First-principles data

formula & symmetry & theory & result \\
\hline
Na4CuPoO6 & C2/c, No. 15 & r2SCAN+U & energy separation between the spin-up and spin-down valence band maxima 0.44 eV; onset of opposite-spin states above the bottom of the conduction band 0.07 eV \\
Na2CeTiSe4 & P2/m, No. 10 & DFT-r2SCAN & electron density-of-states effective mass 2.4 mₑ; effective density of states for electrons at T = 300 K 9.5e+19 per cm³; energy offset of the next same-spin conduction band 0.00 eV; DOS effective mass m*_DOS (holes) 26 mₑ; effective density of states in the valence band at 300 K 3.3e+21 per cm³; ΔE to next VB (same spin) 0.00 eV \\